* hexagonal TlBr$_{2}$I in #194: SevenNet-l3i5 (machine-learned potential) volume 50.3 Å³/atom